| crystal | case | method | remark | thermochemical threshold energy at 0 K [eV] |
|---|---|---|---|---|
| gas-phase reaction e + Se(SiH$_3$) → SiH$_3$⁺ + Se + 2e | - | B2GP-PLYP-D3(BJ)//ωB97X-D3(BJ) | not checked against measurements | 11.14 |
| gas-phase dissociative attachment (e + IrCl(OH) → OH + IrCl⁻) | - | r2SCAN-D4//ωB97X-D3(BJ) | not checked against measurements; a ground state's spin is unsure | 2.04 |
| the gas-phase dissociative electron attachment e⁻ + MoCl3Br → MoCl3 + Br⁻ | - | CCSD(T)//ωB97X-D3(BJ) | not checked against measurements; some of this molecule's thresholds have a large triples correction | -0.52 |
| gas-phase dissociative ionization e⁻ + SnCl2(NEt2) → SnCl2 + NEt2⁺ (rearranged) + 2 e⁻ | - | B2GP-PLYP-D3(BJ)//ωB97X-D3(BJ) | not checked against measurements | 6.15 |
| Cl-loss channel forming Te(NCO)⁻ in DEA to gaseous TeCl(NCO) | - | B2GP-PLYP-D3(BJ)//ωB97X-D3(BJ) | not checked against measurements | 0.06 |
| the gas-phase dissociative electron attachment e⁻ + EtCOMe → CH3CH2C(O)CH2 + H⁻ | parent molecule: 2-butanone | ωB97M-V//ωB97X-D3(BJ) | not checked against measurements | 3.31 |
| gas-phase dissociative electron attachment e⁻ + Te(NMe2)(OH) → Te(OH) + NMe2⁻ | - | B2GP-PLYP-D3(BJ)//ωB97X-D3(BJ) | not checked against measurements | 1.54 |
| the gas-phase dissociative electron attachment e⁻ + FeH(CO)4 → Fe(CO)4⁻ + H | - | r2SCAN-D4//ωB97X-D3(BJ) | not checked against measurements | 0.01 |
| gas-phase dissociative ionization e⁻ + AlCl(NMe2) → AlCl⁺ + NMe2 + 2 e⁻ | - | CCSD(T)//ωB97X-D3(BJ) | not checked against measurements | 11.18 |
| the gas-phase ion-pair formation e⁻ + FeCp(SiH3)(CO)2 → FeCp(SiH3)(CO)⁻ + CO⁺ + e⁻ | - | B2GP-PLYP-D3(BJ)//ωB97X-D3(BJ) | not checked against measurements; the double hybrid and the other functionals disagree; spin-contaminated | 15.91 |
| gas-phase dissociative electron attachment e⁻ + i-C3F7I → i-C3F7 + I⁻ | parent molecule: heptafluoro-2-iodopropane | r2SCAN-D4//ωB97X-D3(BJ) | not checked against measurements | -1.02 |
| dissociative ionization of gaseous CHFClBr into CFClBr + H⁺ + 2 e⁻ by electron impact | - | PBE0-D3(BJ)//ωB97X-D3(BJ) | - | 17.56 |
| gas-phase ion-pair formation e⁻ + Ir(thd)(CO)2 → Ir(thd)(CO)⁻ + CO⁺ + e⁻ | thd: 2,2,6,6-tetramethyl-3,5-heptanedionato | B2GP-PLYP-D3(BJ)//ωB97X-D3(BJ) | not checked against measurements | 15.42 |
| gas-phase DI process e⁻ + Sb(SH)$_3$ → 2e⁻ + Sb(SH)$_2$⁺ + SH | - | r2SCAN-D4//ωB97X-D3(BJ) | not checked against measurements | 9.76 |
| gas-phase dissociative ionization e⁻ + AcOnBu → CH3CH2CH2CH2OCO + CH3⁺ + 2 e⁻ | parent molecule: butyl acetate | r2SCAN-D4//ωB97X-D3(BJ) | - | 13.85 |
| gas-phase dissociative ionization e⁻ + Ge(OEt) → Ge⁺ + OEt + 2 e⁻ | - | B2GP-PLYP-D3(BJ)//ωB97X-D3(BJ) | not checked against measurements; a structure keeps a stray imaginary mode | 11.47 |
| e + NO$_2$ → O + NO+ + 2e (dissociative ionization, gas phase) | - | r2SCAN-D4//ωB97X-D3(BJ) | not checked against measurements | 13.20 |
| fragmentation of gaseous GaH$_2$(NH$_2$) into GaH$_2$ and NH$_2$⁻ upon electron capture | - | CCSD(T)//ωB97X-D3(BJ) | not checked against measurements | 3.32 |
| Br-loss channel forming CdBr⁻ in DEA to gaseous CdBr$_2$ | - | ωB97M-V//ωB97X-D3(BJ) | not checked against measurements | 1.07 |
| gas-phase ion-pair formation e⁻ + TaMeCl3 → TaMeCl2⁺ + Cl⁻ + e⁻ | - | PBE0-D3(BJ)//ωB97X-D3(BJ) | not checked against measurements | 8.21 |
| gas-phase dissociative ionization e⁻ + BH2(NEt2) → BH(NEt2)⁺ + H + 2 e⁻ | - | CCSD(T)//ωB97X-D3(BJ) | not checked against measurements | 10.59 |
| gas-phase dissociative electron attachment e⁻ + IrCp(CNMe) → IrCp + CNMe⁻ (as loosely held pieces) | CNMe: methyl isocyanide | B2GP-PLYP-D3(BJ)//ωB97X-D3(BJ) | not checked against measurements; a ground state's spin is unsure | 3.27 |
| gas-phase dissociative electron attachment e⁻ + NEt2 → NEt + C2H5⁻ | parent molecule: diethylaminyl radical | ωB97M-V//ωB97X-D3(BJ) | not checked against measurements | 3.39 |
| gas-phase ion-pair formation e⁻ + SnCpMe3 → SnMe3⁺ + Cp⁻ + e⁻ | - | PBE0-D3(BJ)//ωB97X-D3(BJ) | not checked against measurements | 6.96 |
| e + S(O)H$_2$ → H + S(O)H+ + 2e (dissociative ionization, gas phase) | - | r2SCAN-D4//ωB97X-D3(BJ) | not checked against measurements | 12.55 |
| H atom loss on electron ionization of gaseous MoH$_6$ leaving a rearranged MoH$_5$⁺ cation and 2 free electrons | - | ωB97M-V//ωB97X-D3(BJ) | not checked against measurements | 9.91 |
| Br-loss channel forming BBr$_2$⁻ in DEA to gaseous BBr$_3$ | - | PBE0-D3(BJ)//ωB97X-D3(BJ) | not checked against measurements | 2.75 |
| gas-phase DEA process e⁻ + La(OH) → La + OH⁻ | - | r2SCAN-D4//ωB97X-D3(BJ) | not checked against measurements; an atom's spin-orbit lowering may be too small | 3.58 |
| dissociative ionization of gaseous Si(GeH$_3$)F$_3$ into Si(GeH$_3$)F$_2$ + F⁺ + 2 e⁻ by electron impact | - | r2SCAN-D4//ωB97X-D3(BJ) | not checked against measurements | 24.19 |
| gas-phase dissociative ionization e⁻ + GaMe2(CH2SiMe3) → GaMe2 + CH2SiMe3⁺ (rearranged) + 2 e⁻ | - | ωB97M-V//ωB97X-D3(BJ) | not checked against measurements | 9.65 |
| polar dissociation of an isolated GeI$_4$ molecule to GeI$_3$⁺ and I⁻ by electron impact | - | ωB97M-V//ωB97X-D3(BJ) | not checked against measurements | 6.93 |
| the gas-phase dissociative ionization e⁻ + BMe(NH2) → BMe + NH2⁺ + 2 e⁻ | - | PBE0-D3(BJ)//ωB97X-D3(BJ) | not checked against measurements | 15.91 |